With r2SCAN, we obtain for Zn2PN3 in Cmc21 a theoretical density of 5.40 g/cm3, a ΔE vs. competing phases of -202 meV atom⁻¹ and a cohesion energy of 4.00 eV/atom.
Calculations on YSb2Te in #129 with r²SCAN+rVV10 yield a net magnetic moment μ of 0.00 Bohr magnetons per atom.
With linear response in PBEsol, we obtain for Ti2NbAs in P42/mmc a λ of 1.20.
With r²SCAN+rVV10, we obtain for BiYbLi in #62 a V/N of 24.7 A^3/atom.
Calculations on IrBa2H5 in #107 with HSE06 yield a calculated smallest direct band-gap energy Eg,dir of 0.79 eV.
Calculations on SnMg3I6Cl2 in #164 with r²SCAN+rVV10 with independent particles and G0W0's gap, where absorption reaches 1 per μm (remark: by direct transitions alone, 0.23 eV above the indirect gap) yield a photon energy at which the absorption coefficient reaches 1 μm⁻¹ of 4.07 eV.
With r2SCAN, we obtain for AlRbSi2O6 in #20 a theoretical density of 2.83 g/cm3 and a cohesion energy of 6.10 eV/atom.
Calculations on RuTiLiGe in #216 with r2SCAN yield a V/N of 13.7 A^3/atom.
Calculations on CoReB in #62 with r2SCAN yield a theoretical density of 14.48 g/cm3, a ΔE vs. competing phases of 27 meV atom⁻¹, a cohesion energy of 6.37 eV/atom and a total density of states (TDOS) at EF of 0.62 per eV per atom.
With r2SCAN, we obtain for Ba6InN2 in P-6m2 a ΔEf of -0.53 eV/atom.
Calculations on Sr2PtSiC6 in P-6m2 with PBEsol yield a theoretical density of 5.36 g/cm3 and a total density of states (TDOS) at EF of 0.36 per eV per atom.
Calculations on Sr2LuTaO6 in P21/c with r2SCAN (remark: without LO-TO splitting) yield a top zone-centre optical mode of 812 cm^-1.